First-principles data

Task: estimate the r²SCAN+U result for Cu6B12O25 (P1).
Answer: shear modulus 104 GPa and tensile modulus 262 GPa

Q: What does r²SCAN give for Ag2TaSbO6 (Imma)?
A: The shear modulus is 73 GPa and the tensile modulus is 187 GPa.

Q: What does r²SCAN+rVV10 give for Cs8CrO5(N3)3F (P1)?
A: The shear modulus is 6 GPa and the tensile modulus is 15 GPa.

Q: What does r²SCAN+rVV10 give for Tl2Sb2S (R-3m)?
A: The shear modulus is 14 GPa and the tensile modulus is 34 GPa.

Task: estimate the GGA-PBEsol result for orthorhombic LaNi2Rh5B2 (Cmmm).
Answer: shear modulus 68 GPa and tensile modulus 183 GPa

Task: estimate the r²SCAN+rVV10 result for monoclinic OsSbTe (P21/c).
Answer: shear modulus 92 GPa and tensile modulus 225 GPa

Task: estimate the r²SCAN result for trigonal MoCr3C2 (P-3m1).
Answer: shear modulus 125 GPa and tensile modulus 297 GPa

Q: What does r²SCAN give for trigonal Tm5ZrMnCo9Si2 (P3m1)?
A: The shear modulus is 58 GPa and the tensile modulus is 152 GPa.